LAK on r2SCAN geometries gives an O atom (bonded to 1 In and 2 Ga; 2.66 Å from the defect) at interstitial H (charge -1; as a hydroxyl; nearest metals Ga at 2.4 Å, In at 2.6 Å, Ga at 2.9 Å, Ga at 3.0 Å and Ga at 3.1 Å) in amorphous InGaO_x (In/Ga = 1/1) (remark: such values missed their lab check; a learned potential made the glass; metals trap two of the electrons, and in HSE06 such forms are almost never as stable as charge +1; includes a lasting rearrangement of the glass) a ¹⁷O quadrupolar coupling constant C_Q of 4.06 MHz.
LAK on r2SCAN geometries gives an O atom (bonded to 3 In and 1 Zn; 3.22 Å from the defect) at an O vacancy (charge +2; the missing O was bonded to 3 In and 1 Zn; nearest metals Zn at 2.5 Å, In at 2.6 Å, In at 2.7 Å, In at 2.7 Å and In at 3.0 Å) in amorphous In-Zn oxide (In:Zn = 5:1) (remark: such values missed their lab check; a learned potential made the glass; the sign means little, as η is near 1) a ¹⁷O quadrupolar coupling constant C_Q of -2.80 MHz.
TASK on r2SCAN geometries predicts that β-Ga2O3 (C2/m) with I on 2.78% of the O sites (1.6×10²¹ cm⁻³) (periodic array of neutral dopants, site beside 3 Ga (1 of them tetrahedral), at the undoped r2SCAN lattice, no spin-orbit coupling) (remark: not checked against measurements; forms that distort the whole host were lower) has a Fermi velocity relative to that of the undoped band, corrected for supercell zone folding of 1, a Fermi-surface spectral weight of the unfolded band of 87 %, a proportion of the band's wavefunction weight on I sites at E = E_F of 1.6 % and a Fermi-surface band character from the original atom on the dopant site, before substitution of 1.4 %.
r²SCAN gives a vacancy–Si defect pair (VAs–SiGa) in zinc blende gallium monoarsenide (total magnetic moment 1 μB for q = +1 and 0 μB for q = 0) (remark: one charge is never the lowest (negative U); from an extrapolated curve; such barriers missed their lab check, and real ones can be far lower) a classical electron-capture energy barrier from the crossing of the configuration-coordinate curves, initial charge +1 of 0.22 eV.
harmonic transition-state theory on r2SCAN+rVV10//rev-vdW-DF2 gives the reaction C2H4* → 2 CH2* on Mo(321) (remark: the same calculation in rev-vdW-DF2 missed its lab check on barriers) a base-10 logarithm of the forward reaction rate constant in s⁻¹ at 200 °C of 5.6, a base-10 logarithm of the forward reaction rate constant in s⁻¹ at 300 °C of 7.0, a base-10 logarithm of the forward reaction rate constant in s⁻¹ at 400 °C of 8.1, a log10 of the reverse rate constant in s⁻¹ at 300 °C, per site at unit coverages of 4.6 and a log10 of the fraction of gas-phase collisions with the surface that lead to reaction at 300 °C of 0.0.
LAK on r2SCAN geometries predicts that an O atom (bonded to 3 In; 3.30 Å from the defect) at an O vacancy (charge 0; the missing O was bonded to 3 In and 1 Zn; nearest metals Zn at 1.6 Å, In at 1.6 Å, In at 2.3 Å, In at 2.5 Å and Ga at 3.6 Å) in a-InGaZnO4 (remark: such values missed their lab check; a learned potential made the glass) has a ¹⁷O quadrupolar coupling constant C_Q of 4.36 MHz.
ωB97M-V//ωB97X-D3(BJ) predicts that gaseous ScCl2(CO) (name: carbonyldichloroscandium) (remark: not checked against measurements; a ground state's spin is unsure) has an adiabatic EA of 1.34 eV.
r²SCAN gives titanium(III) nitride (Fm-3m, cubic) (isotropic in-plane tensile strain, (111) orientation, out-of-plane lattice spacing optimized) (remark: past the first instability in r2SCAN) a ΔV/V_0 at 10% biaxial strain of 14.0 %, a ΔV/V_0 at 12% biaxial strain of 16.8 %, a ΔV/V_0 at 14% biaxial strain of 19.3 %, a ΔV/V_0 at 16% biaxial strain of 21.5 %, a ΔV/V_0 at 18% biaxial strain of 22.7 % and a ΔV/V_0 at 19% biaxial strain of 22.6 %.
RPBE on r2SCAN geometries predicts that substitutional Mo solute on the Ru site at a coherent (111) twin boundary in elemental ruthenium (Fm-3m, cubic) (remark: not checked against measurements; the reference site may not be converged) has an E_seg at the site nearest the fault plane, negative for binding of -0.068 eV.
RPBE predicts that the Σ75 (7-51)[11-2] symmetric tilt grain boundary in CsCl-type RhAl (remark: not checked against measurements) has a specific grain boundary energy of 1.396 J m⁻².
HSE predicts that interstitial Ag in beta-Si3N4 (P63/m) (net spin 1 μB at charge -2 and 0 μB at charge -3) (remark: one charge is never the lowest (negative U)) has a (2-/3-) thermodynamic transition level above the valence band edge of 5.23 eV and a (2-/3-) thermodynamic transition level below the conduction band edge of 0.54 eV.
HISS gives S on O's site in monoclinic HfO2 (P21/c) (on the O site with 3 Hf neighbours at a mean 2.08 Å, net spin 0 μB at charge +2 and 1 μB at charge +1) (remark: it has rearranged away from the named sites; a lower electronic state was found; one charge is never the lowest (negative U); such values missed their lab check) an E_em^vert (e⁻ capture, initial q = +2) of 1.03 eV and a vertical photoionization energy for electron emission from charge state +1 of 6.16 eV.
r2SCAN + one-dimensional multiphonon theory with HSE06 coupling gives a Bi dopant on an In site (BiIn) in c-diindium trioxide (In sublattice position coordinated by 6 O atoms, mean separation 2.19 Å, total spin magnetization 1 μB (charge state +1), 0 μB (charge state 0)) (remark: near or past the s-wave limit, so it only shows fast capture; such values missed their lab check badly, and real capture can be far faster) a direct multiphonon electron capture cross-section at room temperature, charge state +1 of 1.4e-12 cm².
r2SCAN+rVV10 gives the etch step (*O)2SiF2 + CF4(g) → (*O)SiF3 + *OCF3 (CF4 breaking the Si-O back bond) on amorphous SiO2 with a surface F coverage of 4.1 nm⁻² (attack on the 1.61 Å bond of the Si with pre-reaction bonds to F (1.56, 1.58 Å) and O (1.60, 1.61 Å), in a cell of 1.45 nm²) (remark: one patch of a glass that a learned potential made; one site of one small amorphous model; the surface is metastable, as it has a lower form) a new Si-F bond length in the product of 1.57 Å and a new O-C bond length in the product of 1.36 Å.
B2GP-PLYP-D3(BJ)//ωB97X-D3(BJ) predicts that gaseous Mo(iPrCp)H⁺ (quartet, cation of: hydrido(isopropylcyclopentadienyl)molybdenum) (remark: a ground state's spin is unsure) has a change in electronic energy from quartet to doublet of 0.04 eV.
LC-ωPBE + transition-state theory with a kT/h prefactor predicts that an O_3≡Si• defect near the SiO2/Si(001) interface (model 2) (2.6 Å into the amorphous SiO2 from interface 1, total charge 0, reaction: Si• + H2 → Si-H + H) (remark: one path at one site in one model; the products have a lower arrangement; the same calculation in HSE06 missed its lab check) has a log10 k_r (s⁻¹, ZPE-corrected, T = 125 °C) of 8.7 and a log10 k_r (s⁻¹, ZPE-corrected, T = 400 °C) of 10.6.